- Ag2 La1 Zn1 in #166, (11-20)-oriented surface, film 6.9 angstroms in thickness: HSE12+SOC DOS near E_F (about ±0.2 eV) 0.547 states/eV per atom
- Y3ZnAl2 in P-3m1: r²SCAN volume per atom 23 Å^3/atom
- Cr7 Ge2 Mn1 Si2 W4 in #42: HSE06 magnetization M 0.8 μB per atom
- Al3 Hf3 Pd2 Rh1, slab model of the (10-10) surface, ~12 Å thick, indexed on the ordered crystal's axes, outermost Pd replaced by Li: HISS DOS near E_F (about ±0.2 eV) 0.568 states/eV per atom